Computed values

Crystal  Space group  Method  Formation enthalpy [eV atom⁻¹]  measured
Hf$_{3}$Zr$_{5}$N$_{2}$  Ibam  r2SCAN meta-GGA  -0.7  -
Na$_{4}$CeIn$_{3}$S$_{8}$  R-3m  r2SCAN meta-GGA  -1.3  -
Y$_{3}$Pd$_{2}$Ga$_{9}$  Immm  r2SCAN meta-GGA  -0.7  -
SrCaF$_{5}$  P4/mmm  r2SCAN meta-GGA  -3.6  -
Ca$_{5}$ZnGa$_{2}$  I4/mcm  r2SCAN meta-GGA  -0.3  -
Cs2Gd2TeS3  P3m1  r²SCAN+rVV10  -2.0  -
Ti$_{4}$Cr$_{2}$In$_{3}$C$_{3}$  C2/c  r2SCAN meta-GGA  -0.5  -
Fe$_{4}$Zn$_{5}$  I4/mmm  r2SCAN meta-GGA  0.0  -
AcAl$_{2}$AmO$_{6}$  P4$_{2}$/ncm  r2SCAN meta-GGA  -3.4  -
Mn2O(PO4)  P-1  r²SCAN+U  -2.3  -
Li$_{4}$YNp$_{3}$Se$_{8}$  R-3m  r2SCAN meta-GGA  -1.8  -
Ra2PmPtO6  Fm-3m  r2SCAN meta-GGA  -2.4  -
CuSbTe  Pnma  r²SCAN+rVV10  -0.1  -
Eu(SO4)Cl  P21/c  r2SCAN meta-GGA  -2.1  -
La2IrCuSn4  Amm2  r2SCAN meta-GGA  -0.7  -
NaLa$_{2}$InS$_{5}$  Cmc2$_{1}$  r2SCAN meta-GGA  -1.9  -
CdMnO$_{2}$Cl  P2$_{1}$/m  r²SCAN+U  -1.6  -
Ag$_{2}$PO$_{4}$  P2$_{1}$/m  r2SCAN meta-GGA  -1.2  -
Hf$_{2}$ZrNiPt$_{2}$Al$_{3}$  Amm2  r2SCAN meta-GGA  -1.0  -
Rb$_{3}$LiTh$_{2}$S$_{6}$  C2/m  r²SCAN+rVV10  -1.9  -
Al$_{2}$SnSe$_{4}$  I4/m  r²SCAN+rVV10  -0.8  -
Na$_{2}$MgSnBr$_{6}$  R3  r²SCAN+rVV10  -1.4  -
Sc$_{4}$Ru$_{3}$Al  R-3m  r2SCAN meta-GGA  -0.6  -
sodium barium uranium sulfide (NaBa3US6)  R-3c  r²SCAN+rVV10  -2.2  -
manganese oxyhydroxide (MnO(OH))  Pnma  r²SCAN+U  -1.7  MnO(OH) (monoclinic, P21/c): formation enthalpy = -577 kJ/mol (298 K)
RbKTeO4  Ama2  r2SCAN meta-GGA  -1.5  -
BiPuO$_{4}$  I4$_{1}$/amd  r2SCAN meta-GGA  -2.3  -
Ti$_{3}$Ni$_{12}$Sb  P4/mmm  r2SCAN meta-GGA  -0.4  -
LiAg$_{2}$VSe$_{4}$  I-42m  r²SCAN+rVV10  -0.6  -
Ni$_{2}$RhIr  Cm  r2SCAN meta-GGA  0.0  -
SrAg3Co4O12  Im-3  r²SCAN+U  -1.0  -
Ni$_{7}$Pt$_{5}$  P1  r2SCAN meta-GGA  -0.1  -